Pd4Au2Cu5 [C2/m] by DFT (PBEsol) → θ_D^el 277.2 K
TiRu₄Ge₃ [Pmmm, no. 47] by DFT (PBEsol) → θ_D^el 423.0 K
V₂RhPt₃ [Pmm2, no. 25] by DFT (PBEsol) → θ_D^el 388.1 K
IrAlO₄ [Cmmm, no. 65] by DFT (PBEsol) → θ_D^el 599.5 K
Ti4NiAl7 [Immm] by DFT (PBEsol) → θ_D^el 603.8 K
PtPd₅Cu₆ [Cmmm, no. 65] by DFT (PBEsol) → θ_D^el 298.7 K
SrZn₃ [Pmmn, no. 59] by DFT (PBEsol) → θ_D^el 251.9 K
MgGaAlSeS₂Te [P1, no. 1] by hybrid DFT (HSE06) → θ_D^el 270.7 K